DFT results

1. ordered Hf₀.₅Zr₀.₅O₂ (Pc, #7), copper atom occupying a hafnium lattice site (Cu(Hf)), polar orthorhombic phase, Hf and Zr in alternate (001) planes, charge -1, spin 1, about C1 symmetry, nucleus: Zr with 7 O at 2.04 to 2.28 Å, 3.5 Å from the atom with the most spin: r²SCAN on HSE06 geometries (remark: hardly checked against measurements for such a metal; the isotropic part is numerically unsure by about 3 MHz; the isotropic part lacks core polarization; in a test radical the isotropic part was over 25% off the all-electron value) isotropic component of the ⁹¹Zr hyperfine tensor -3.94 MHz
2. monoclinic zirconium oxide, chlorine atom occupying an oxygen lattice site paired with the oxygen vacancy (Cl(O)–V(O)), charge -2, spin 1/2, on the O site with 4 Zr at a mean 2.21 Å and the O site with 3 Zr at a mean 2.09 Å, about C1 symmetry, nucleus: Zr with 6 O at 2.10 to 2.30 Å, with the most spin: PBEsol on HSE06 geometries (remark: hardly checked against measurements for such a metal; much of the isotropic part may be the PAW potential's error; the isotropic part is numerically unsure by about 3 MHz; the orbital term is left out, and may be large; the isotropic part lacks core polarization) isotropic component of the ⁹¹Zr hyperfine tensor 19.1 MHz